{"compound": "(10-10)-oriented Bi2GaHf6 surface", "space_group": "P-62m, No. 189", "system": "19.7 Å thick film", "method": "LDA", "E_vac − EF [eV]": 4.05}
{"compound": "RuIrPd", "space_group": "P3m1", "system": "(11-20) surface, 5.4 Å film", "method": "HSE06", "E_vac − EF [eV]": 4.95}
{"compound": "(110)-oriented ordered Mg0.5Zn0.5Sc surface", "space_group": "P4mm, No. 99", "system": "8.9 Å thick film", "method": "PBEsol", "E_vac − EF [eV]": 3.33}
{"compound": "Pt8Ni", "space_group": "I4/mmm", "system": "(100) surface, 4.1 Å film", "method": "GAM", "remark": "doubtful", "E_vac − EF [eV]": 5.08}
{"compound": "(10-10)-oriented Cu2SnZr surface", "space_group": "P63/mmc, No. 194", "system": "3.7 Å thick film", "method": "PBEsol", "E_vac − EF [eV]": 3.82}
{"compound": "Y2CuAl3", "space_group": "P3m1", "system": "(11-20) surface, 8.9 Å film", "method": "PBEsol", "E_vac − EF [eV]": 3.91}
{"compound": "BaIPb", "space_group": "R-3m, No. 166", "system": "two-dimensional (2D) nanosheet, 2 ML", "method": "r2SCAN", "remark": "doubtful", "E_vac − EF [eV]": 4.63}
{"compound": "(110)-oriented CoPt8 surface", "space_group": "I4/mmm, No. 139", "system": "5.8 Å thick film", "method": "PBEsol", "E_vac − EF [eV]": 5.67}
{"compound": "(010)-oriented AlPdPt2Ti3Zn2 surface", "space_group": "Amm2, No. 38", "system": "6.4 Å thick film", "method": "LDA", "E_vac − EF [eV]": 4.06}
{"compound": "(100)-oriented NbNiO4 surface", "space_group": "C2/m, No. 12", "system": "11.4 Å thick film", "method": "r2SCAN+rVV10", "E_vac − EF [eV]": 6.38}
{"compound": "(001)-oriented Nb2Ta8Zr surface", "space_group": "C2/m, No. 12", "system": "14.3 Å thick film", "method": "MVS", "E_vac − EF [eV]": 3.74}
{"compound": "Au2InSn", "system": "(11-20)-cut slab, thickness t ≈ 8 Å (ordered-cell indices)", "method": "PBEsol", "E_vac − EF [eV]": 4.33}
{"compound": "C2CuF6O6S2", "space_group": "P-1, No. 2", "system": "two-dimensional (2D) nanosheet, 2 ML", "method": "LDA", "remark": "doubtful", "E_vac − EF [eV]": 6.66}
{"compound": "(110)-oriented CrZn3Zr4 surface", "space_group": "P4/mmm, No. 123", "system": "11.6 Å thick film", "method": "LDA", "E_vac − EF [eV]": 3.64}
{"compound": "(10-10)-oriented AlHf2Ni4Zn surface", "space_group": "P-3m1, No. 164", "system": "10.5 Å thick film", "method": "GAM", "E_vac − EF [eV]": 3.77}
{"compound": "(100)-oriented BiCa2Pd2 surface", "space_group": "C2/c, No. 15", "system": "4.9 Å thick film", "method": "r2SCAN+SOC", "E_vac − EF [eV]": 2.88}
{"compound": "TiCoGe", "system": "(10-10) film, about 10 Å thick (on the ordered crystal's own axes), with Pd for the outermost Co", "method": "HSE06", "E_vac − EF [eV]": 4.77}
{"compound": "HfS4Sb", "system": "two-dimensional (2D) nanosheet", "method": "r2SCAN", "E_vac − EF [eV]": 5.95}
{"compound": "(10-10)-oriented Cu3Ir surface", "space_group": "P63/mmc, No. 194", "system": "13.4 Å thick film", "method": "r2SCAN+D3(BJ)", "E_vac − EF [eV]": 5.11}
{"compound": "(110)-oriented Ca2IrLa surface", "space_group": "Pnma, No. 62", "system": "8.9 Å thick film", "method": "HSE12s", "E_vac − EF [eV]": 2.78}
{"compound": "(001)-oriented Al2CoHf surface", "space_group": "Cmcm, No. 63", "system": "16.5 Å thick film", "method": "mBEEF", "E_vac − EF [eV]": 4.15}
{"compound": "(101)-oriented BaGe2Rh2 surface", "space_group": "I4/mmm, No. 139", "system": "11.8 Å thick film", "method": "HISS", "E_vac − EF [eV]": 4.06}
{"compound": "Pt8Sn", "space_group": "I4/mmm", "system": "(100) surface, 8.4 Å film", "method": "r2SCAN+D3(BJ)+SOC", "E_vac − EF [eV]": 5.20}
{"compound": "(110)-oriented Ru3Si2Zn surface", "space_group": "P4/mmm, No. 123", "system": "8.2 Å thick film", "method": "r2SCAN", "E_vac − EF [eV]": 4.74}